r2SCAN gives Ba3Ga3Si [No. 44] a maximum ρλ over the transport axes of 160 ×10⁻¹⁶ Ω m² and a current spin polarization of 13 %.

r2SCAN gives BiSc6S4 [No. 63] a maximum ρλ over the transport axes of 43.2 ×10⁻¹⁶ Ω m².

r2SCAN predicts that Ca2NiSn3 [No. 8] has a maximum ρλ over the transport axes of 22.8 ×10⁻¹⁶ Ω m².

r2SCAN gives Ag3In2Ga [No. 63] a maximum ρλ over the transport axes of 11.6 ×10⁻¹⁶ Ω m².

r2SCAN gives Ti2P [No. 62] a maximum ρλ over the transport axes of 20.8 ×10⁻¹⁶ Ω m².

r2SCAN+rVV10 predicts that Y8SiBi3Te4 [No. 166] has a maximum ρλ over the transport axes of 23.4 ×10⁻¹⁶ Ω m².

r2SCAN predicts that W5RuIr4 [No. 123] has a maximum ρλ over the transport axes of 18.2 ×10⁻¹⁶ Ω m².

r2SCAN predicts that Mg3CuSi2 [No. 62] has a maximum ρλ over the transport axes of 27.6 ×10⁻¹⁶ Ω m².

r2SCAN gives MgTiTa [No. 129] a maximum ρλ over the transport axes of 24.3 ×10⁻¹⁶ Ω m².

r2SCAN gives SrPt2SbAs [No. 129] a maximum ρλ over the transport axes of 53.4 ×10⁻¹⁶ Ω m².

r2SCAN gives Ni6CuZn5 [No. 71] a maximum ρλ over the transport axes of 16.2 ×10⁻¹⁶ Ω m².

r2SCAN gives Ca2Pd7 [No. 166] a maximum ρλ over the transport axes of 18.4 ×10⁻¹⁶ Ω m² and a current spin polarization of 5 %.

r2SCAN gives Ca2Ni4SiP3 [P4mm] a maximum ρλ over the transport axes of 13.7 ×10⁻¹⁶ Ω m².

r2SCAN gives Rh2MnSi [No. 123] a maximum ρλ over the transport axes of 29.7 ×10⁻¹⁶ Ω m².

r2SCAN gives Y3MgAl2 [No. 123] a maximum ρλ over the transport axes of 37.2 ×10⁻¹⁶ Ω m².

r2SCAN predicts that Nb2Ru5Si [No. 55] has a maximum ρλ over the transport axes of 24.4 ×10⁻¹⁶ Ω m².

r2SCAN predicts that Eu2Si [No. 62] has a maximum ρλ over the transport axes of 191 ×10⁻¹⁶ Ω m² and a current spin polarization of 100 %.

r2SCAN gives C14 MgCo2 [No. 194] a maximum ρλ over the transport axes of 8.97 ×10⁻¹⁶ Ω m² and a current spin polarization of 52 %.

r2SCAN predicts that YAm5N6 [No. 12] has a maximum ρλ over the transport axes of 26.1 ×10⁻¹⁶ Ω m² and a current spin polarization of 100 %.

r2SCAN predicts that YNiBC [No. 129] has a maximum ρλ over the transport axes of 26.4 ×10⁻¹⁶ Ω m².

r2SCAN predicts that ZrPdAl5 [No. 123] has a maximum ρλ over the transport axes of 29.1 ×10⁻¹⁶ Ω m².

r2SCAN gives Ca2NiPd3As4 [No. 115] a maximum ρλ over the transport axes of 27.2 ×10⁻¹⁶ Ω m².

r2SCAN predicts that NaNi4P3 [No. 123] has a maximum ρλ over the transport axes of 18.9 ×10⁻¹⁶ Ω m².

r2SCAN gives Li7Ba2 [No. 166] a maximum ρλ over the transport axes of 36.3 ×10⁻¹⁶ Ω m².